Computed values

## YNi$_2$Al$_3$(11$\bar{2}$0) slab (P6/mmm, No. 191), terminated by a half-occupied layer of Al, with Al beneath
r²SCAN results
E$_{vac}$ − E$_F$: 4.48 eV